Task: estimate the PBEsol ΔSCF on r²SCAN+rVV10 geometries result for a surface F atom (bonded to 2 Hf; 3.1 Å below the adsorbate-free surface's top heavy atom) beside intact adsorbed TaCl5 on fluorinated m-HfO2(-111) at a coverage of 18.3 F atoms nm⁻² (adsorption density 0.76 nm⁻²) (remark: its lab check passed, but had no case like this; the surface is metastable, as it has a lower form; partly dissociated, with a bond stretched by over 18%; a bond of the surface opens).
Answer: core-level F 1s binding energy (from the vacuum level of the adsorbate-free surface, calibrated to one measured line) 693.14 eV